Simulation summary

O-site N near the a-SiO₂/a-InGaZnO₄ interface, 1.3 Å into the amorphous InGaZnO4 from interface 1, at a site bonded to 1 Ga + 2 In; HSE06 hybrid DFT (remark: one site in one model; a metastable level; the glass itself may hold the carrier; includes a wider rearrangement of the stack; not converged with the cell's size; this method missed its lab check); transition level above valence band of amorphous SiO2 (+2/+1): 2.32 eV; transition level below conduction band of amorphous SiO2 (+2/+1): 5.15 eV
an O vacancy near the interface of nitrided SiO2 on Si(110), 3.4 Å into the amorphous SiO2 from interface 1, at a site bonded to 2 Si; HSE06 hybrid DFT (remark: one site in one model; one charge is only metastable; this method missed its lab check); transition level above valence band of amorphous SiO2 (+1/0): 2.08 eV; transition level below conduction band of amorphous SiO2 (+1/0): 5.39 eV